Formula	Space group	Functional	Result
CaNpCl6	#12	r2SCAN+rVV10	modulus of the Np atomic spin moment with SO coupling 2.71 Bohr magnetons
Ca2PtPuO6	#12	r2SCAN	modulus of the Pu atomic spin moment with SO coupling 1.91 Bohr magnetons